Computed values

We ran r²SCAN+rVV10 with HSE06 band edges on a ZnSe (100) (F-43m)/AlInN2 (100) (Pmc2_1) [wurtzite (11-20)] heterostructure and found that its valence offset (film less substrate) is 0.0168 eV and its conduction offset (film less substrate) is -0.157 eV.
When Pnma CaTiO3(100) on P21/c La2Si2O7(011), fit 2 is calculated with r²SCAN+rVV10 with HSE06 band edges, the valence offset (film less substrate) is -0.404 eV and the conduction offset (film less substrate) is -3.43 eV.
When a ZnGeP2 (110) (I-42d)/Ga2AsP (100) (P-4m2) [zincblende (110)] heterostructure is calculated with r²SCAN+rVV10 with HSE06 band edges, the valence offset (film less substrate) is -0.217 eV and the conduction offset (film less substrate) is -0.109 eV.
When a Ge (110) (Fd-3m)/Si3N4 (10-10) (P31c) heterostructure is calculated with r²SCAN+rVV10 with HSE06 band edges, the valence offset (film less substrate) is 2.00 eV and the conduction offset (film less substrate) is -3.47 eV.
When P4/nmm PbClF(001) on I4mm BaSrTi2O6(110) [perovskite (100)] is calculated with r²SCAN+rVV10 with HSE06 band edges, the valence offset (film less substrate) is -1.51 eV and the conduction offset (film less substrate) is -0.525 eV.
When a KF (100) (Fm-3m)/BaO (100) (Fm-3m) heterostructure is calculated with r²SCAN+rVV10 with HSE06 band edges, the valence offset (film less substrate) is -4.00 eV and the conduction offset (film less substrate) is 1.18 eV.
We ran r²SCAN+rVV10 with HSE06 band edges on Fm-3m SrCl2(111) on P-3m1 BaMg2Sb2(0001), fit 2 and found that its valence offset (film less substrate) is -4.55 eV and its conduction offset (film less substrate) is 0.933 eV.
We ran r²SCAN+rVV10 with HSE06 band edges on a BiOCl (001) (P4/nmm)/La2TiO5 (100) (Pnma) heterostructure and found that its valence offset (film less substrate) is -0.169 eV and its conduction offset (film less substrate) is -1.90 eV.
We ran r²SCAN+rVV10 with HSE06 band edges on a MgTe (10-10) (P6_3mc)/TlSbTe2 (0001) (R-3m) heterostructure and found that its valence offset (film less substrate) is -1.19 eV and its conduction offset (film less substrate) is 1.81 eV.
When a Li2S (111) (Fm-3m)/MnPS3 (001) (C2/m) heterostructure is calculated with r²SCAN+rVV10 with HSE06 band edges, the valence offset (film less substrate) is 1.58 eV and the conduction offset (film less substrate) is 2.92 eV.
When a CdSe (110) (F-43m)/ZnS (110) (F-43m) heterostructure is calculated with r²SCAN+rVV10 with HSE06 band edges, the valence offset (film less substrate) is 0.556 eV and the conduction offset (film less substrate) is -1.46 eV.
When Pm-3m BaZrO3(100) on C2/c Li3TaO4(001) is calculated with r²SCAN+rVV10 with HSE06 band edges, the valence offset (film less substrate) is 0.451 eV and the conduction offset (film less substrate) is -1.03 eV.
When a SiO2 (001) (P4_12_12)/ScNbO4 (010) (P2/c) heterostructure is calculated with r²SCAN+rVV10 with HSE06 band edges, the valence offset (film less substrate) is -0.358 eV and the conduction offset (film less substrate) is 2.06 eV.
We ran r²SCAN+rVV10 with HSE06 band edges on a HfGeO4 (001) (I4_1/a)/CdTe (100) (F-43m) heterostructure and found that its valence offset (film less substrate) is -3.93 eV and its conduction offset (film less substrate) is 1.02 eV.
When a ZnF2 (110) (P4_2/mnm)/Bi2MgO6 (110) (P4_2/mnm) heterostructure, coincidence cell 2 is calculated with r²SCAN+rVV10 with HSE06 band edges, the valence offset (film less substrate) is -1.03 eV and the conduction offset (film less substrate) is 4.05 eV.
When an AlPO4 (0001) (P3_121)/Al2O3 (0001) (R-3c) heterostructure is calculated with r²SCAN+rVV10 with HSE06 band edges, the valence offset (film less substrate) is -0.932 eV and the conduction offset (film less substrate) is -1.29 eV.
We ran r²SCAN+rVV10 with HSE06 band edges on a CaMoO4 (001) (I4_1/a)/ZnS (100) (F-43m) heterostructure and found that its valence offset (film less substrate) is -2.83 eV and its conduction offset (film less substrate) is -1.41 eV.
We ran r²SCAN+rVV10 with HSE06 band edges on a LiF (100) (Fm-3m)/SrBi2O4 (100) (C2/m) heterostructure and found that its valence offset (film less substrate) is -4.03 eV and its conduction offset (film less substrate) is 4.28 eV.
When a GaN (100) (F-43m)/SiC (100) (F-43m) heterostructure, coincidence cell 2 is calculated with r²SCAN+rVV10 with HSE06 band edges, the valence offset (film less substrate) is -0.307 eV and the conduction offset (film less substrate) is 0.473 eV. In the lab, the interface of GaN with SiC shows a valence band offset of 0.48 eV (in size, (0001) face, type II, capacitance-voltage). In the lab, the interface of SiC with GaN shows a conduction band offset of 0.62 eV (in size, on 6H-SiC, type-II).
We ran r²SCAN+rVV10 with HSE06 band edges on Fm-3m LiCl(100) on R-3m MgCN2(01-12) and found that its valence offset (film less substrate) is -1.50 eV and its conduction offset (film less substrate) is 1.36 eV.
We ran r²SCAN+rVV10 with HSE06 band edges on a BaGeF6 (11-20) (R-3m)/AlAs (110) (F-43m) heterostructure and found that its valence offset (film less substrate) is -5.93 eV and its conduction offset (film less substrate) is 0.641 eV.
We ran r²SCAN+rVV10 with HSE06 band edges on an InSb (110) (F-43m)/OsSi (110) (P2_13) heterostructure and found that its valence offset (film less substrate) is -0.600 eV and its conduction offset (film less substrate) is -1.31 eV.
We ran r²SCAN+rVV10 with HSE06 band edges on a KBr (100) (Fm-3m)/SiC2N4 (100) (Pn-3m) heterostructure and found that its valence offset (film less substrate) is -0.231 eV and its conduction offset (film less substrate) is -0.278 eV.
When an AlN (11-20) (P6_3mc)/BiGaO3 (100) (Pcca) heterostructure, coincidence cell 3 is calculated with r²SCAN+rVV10 with HSE06 band edges, the valence offset (film less substrate) is 0.0303 eV and the conduction offset (film less substrate) is 2.73 eV.
When an AgGaSe2 (103) (I-42d)/AgGaS2 (103) (I-42d) heterostructure is calculated with r²SCAN+rVV10 with HSE06 band edges, the valence offset (film less substrate) is 0.490 eV and the conduction offset (film less substrate) is -0.392 eV.
When a NaF (100) (Fm-3m)/CaMg2Sb2 (0001) (P-3m1) heterostructure is calculated with r²SCAN+rVV10 with HSE06 band edges, the valence offset (film less substrate) is -6.52 eV and the conduction offset (film less substrate) is 1.15 eV.
When a LaOF (100) (P4/nmm)/Ga2O3 (100) (C2/m) heterostructure is calculated with r²SCAN+rVV10 with HSE06 band edges, the valence offset (film less substrate) is 0.547 eV and the conduction offset (film less substrate) is 2.77 eV.
We ran r²SCAN+rVV10 with HSE06 band edges on a CdSe (110) (F-43m)/ScTaO4 (110) (P2/c) heterostructure and found that its valence offset (film less substrate) is 2.38 eV and its conduction offset (film less substrate) is -2.02 eV.
When a K2Te (110) (Fm-3m)/CsPbCl3 (110) (Pm-3m) heterostructure is calculated with r²SCAN+rVV10 with HSE06 band edges, the valence offset (film less substrate) is 0.393 eV and the conduction offset (film less substrate) is 1.62 eV.
We ran r²SCAN+rVV10 with HSE06 band edges on a KBr (100) (Fm-3m)/ZrO2 (11-1) (P2_1/c) heterostructure and found that its valence offset (film less substrate) is 0.562 eV and its conduction offset (film less substrate) is 0.877 eV.
We ran r²SCAN+rVV10 with HSE06 band edges on Fm-3m BaS(100) on P63/m LaBr3(11-20) and found that its valence offset (film less substrate) is 2.54 eV and its conduction offset (film less substrate) is 1.20 eV.
We ran r²SCAN+rVV10 with HSE06 band edges on Fd-3m MgAl2O4(111) on R-3 MnTiO3(01-12) and found that its valence offset (film less substrate) is -1.68 eV and its conduction offset (film less substrate) is 2.23 eV.